Simulation summary

amorphous Al2O3 with 7.2 F per nm², surface Al atom (bonded to F and 4 O, and to I of the adsorbate; 1.9 Å below the adsorbate-free surface's top heavy atom) beside intact adsorbed SiH2I2, coverage 0.90 per nm² by r2SCAN+rVV10 (remark: one small patch, and a learned potential made the glass; the surface is metastable, as it has a lower form) => d(Al–F) 1.81 Å, shortest Al-O bond distance 1.82 Å, length of the longest aluminum–oxygen bond 1.99 Å, distance from surface Al to the bonded I atom of the adsorbate 2.97 Å
F/AlN(0001) at θ = 0.75 F per surface Al, surface Al atom (bonded to F and 3 N; 1.7 Å below the adsorbate-free surface's top heavy atom) beside intact adsorbed HBr, adsorption density 1.00 nm⁻² by r2SCAN+rVV10 (remark: the slab has an unscreened polarization field; at best metastable, as a reacted form is lower; a bond of the surface opens) => d(Al–F) 1.65 Å, shortest Al-N bond distance 1.91 Å, length of the longest aluminum–nitrogen bond 1.92 Å